Simulation summary

FePtNi6 (space group No. 123), +1.5% uniaxial strain along [001] by DFT (PBE) -> volume 12 Å^3/atom
Tm5V21B4 (space group No. 191) by DFT (PBE) -> heat of formation 0.0 eV per atom